Simulation summary

tetragonal (P42/nmc) HfO2 with Al on 12.5% of the cation sites, Ge on 6.25% of the cation sites and compensating vacancies on 3.12% of the O sites, stress-free, one quasi-random Hf26Al4Ge2O62 cell by HSE06 (remark: not checked against measurements; the tetragonal cell is distorted, and is tetragonal only on average) -> calculated bandgap (counting any defect levels) 5.82 eV
polar orthorhombic (Pca21) HfO2 with Sn on 6.25% of the cation sites and uncompensated vacancies on 1.56% of the O sites, stress-free, one quasi-random Hf30Sn2O63 cell, uniform polarization reversal through the tetragonal structure by HSE06 on r2SCAN+rVV10 geometries (remark: the tetragonal structure is distorted) -> calculated bandgap (at the transition state) 4.22 eV
h-BN-like Zn0.67Mg0.33O with 8.33% Be substitution on the cation sublattice, layers constrained to be planar, relaxed lattice parameters and positions (zero stress), one Zn28Mg16Be4O48 SQS, no configurational averaging by HSE06 on r2SCAN+rVV10 geometries (remark: this method missed its lab check) -> calculated bandgap (counting any defect levels) 3.42 eV
zinc- and titanium-codoped wurtzite AlN, with 8.33% and 8.33% of cation sites occupied, respectively, (0001) film, equibiaxial strain +3%, one SQS realization, cell contents Al40Zn4Ti4N48 by HSE06 on r2SCAN+rVV10 geometries (remark: this method missed its lab check) -> calculated bandgap (counting any defect levels) 2.86 eV
Yb-substituted polar orthorhombic HfO2 with Yb on 6.25% of cation sites and 1.56% of the O sites vacant to compensate it, σ = 0, Hf30Yb2O63 SQS (one configuration), lowest path found for P reversal of 32 f.u., no constraint on the path by HSE06 on r2SCAN+rVV10 geometries (remark: 4f levels left out) -> calculated bandgap (at the transition state) 4.92 eV
tetragonal (P42/nmc) Hf0.5Zr0.5O2 with Ba on 6.25% of the cation sites and compensating vacancies on 3.12% of the O sites, clamped to the polar phase's (111) plane at -2% biaxial strain, in its own lowest orientation, one quasi-random Hf15Zr15Ba2O62 cell by r2SCAN+rVV10 (remark: not checked against measurements; the tetragonal cell is distorted, and is tetragonal only on average) -> calculated bandgap (counting any defect levels) 4.24 eV
2D heterojunction of monolayer WS2 and polar α-In2Se3-structured monolayer Ga2S3, 2×2 WS2 on the tetrahedral side of a √3×√3 polar layer strained to match, 30° twist, P toward WS2 by rev-vdW-DF2 with spin-orbit coupling (remark: not checked against measurements) -> calculated bandgap 1.59 eV
monoclinic ZrO2 (P21/c) with Sc on 6.25% of its metal sites, 1.56% of its O sites vacant as charge compensation and an extra 3.12% vacant without it, relaxed lattice parameters and positions (zero stress), one Zr30Sc2O61 SQS, no configurational averaging by LDA (remark: not checked against measurements) -> calculated bandgap (counting any defect levels) 0.54 eV
zinc- and zirconium-codoped wurtzite AlN, with 16.7% and 16.7% of cation sites occupied, respectively, σ = 0, Al32Zn8Zr8N48 SQS (one configuration), lowest path found for P reversal of 48 f.u., no constraint on the path by HSE06 on r2SCAN+rVV10 geometries -> calculated bandgap (at the transition state) 2.75 eV
6.25 cat.% Ce-doped tetragonal ZrO2 (P42/nmc), dopants filling adjacent cation planes in turn normal to the polar-phase b axis, Zr30Ce2O64 periodic cell, no epitaxial constraint, relaxed lattice by HSE06 on r2SCAN+rVV10 geometries (remark: not checked against measurements) -> calculated bandgap (counting any defect levels) 4.27 eV
layered hexagonal (held flat) GaN with B on 16.7% of the cation sites, clamped to the wurtzite phase's (0001) plane at +3% biaxial strain, one quasi-random Ga40B8N48 cell by PBEsol (remark: the same calculation in HSE06 missed its lab check) -> calculated bandgap (counting any defect levels) 1.29 eV
anatase polymorph of TiO2 doped substitutionally with 1 Al (for Ti) and interstitially with 1 H per 8 formula units, minimum-energy configuration among those examined, symmetry P1, at zero applied stress by DD-PBE0 on r2SCAN+rVV10 geometries (remark: not checked against measurements) -> calculated bandgap 3.60 eV
w-Al0.67Sc0.33N with mutually compensating cation and nitrogen vacancies (2.08% and 2.08% of the respective sublattices), relaxed lattice parameters and positions (zero stress), one Al31Sc16N47 SQS, no configurational averaging by PBEsol (remark: the same calculation in HSE06 missed its lab check) -> calculated bandgap (counting any defect levels) 1.42 eV
polar o-phase of HfO2 (Pca2₁), stress-free, uniform polarization reversal with oxygen crossing the cation planes, through Pbcm by HSE06 on r2SCAN+rVV10 geometries -> calculated bandgap (at the transition state) 5.92 eV
α-PbO2-type TiO2 with 2 Y for Ti and 1 O vacancy in 8 formula units, lowest arrangement found, stress-free, space group P1 by HSE06 on r2SCAN+rVV10 geometries (remark: not checked against measurements; the α-PbO2-type cell is probably only metastable; the α-PbO2-type cell is partly reconstructed; the α-PbO2-type cell's phonons weren't tested) -> calculated bandgap 4.57 eV
tetragonal Hf0.5Zr0.5O2 (P42/nmc) whose cation sites are 6.25% Gd and 3.12% Ce and whose O sites are 1.56% vacant for charge compensation, relaxed lattice parameters and positions (zero stress), one Zr15Hf14Gd2CeO63 SQS, no configurational averaging by HSE06 (remark: not checked against measurements; 4f levels left out) -> calculated bandgap (counting any defect levels) 4.07 eV